First-principles data

TaNbN2 (P-6); PET-MAD-S 1.6 (machine-learned potential); atomic volume 11 Å³ per atom
CsGeI3 (cesium germanium iodide) (#160), (11-20) biaxial strain, ε = +0.5%; DFT (PBEsol); lattice strain Δd/d0 of the (11-20) planes -0.322 %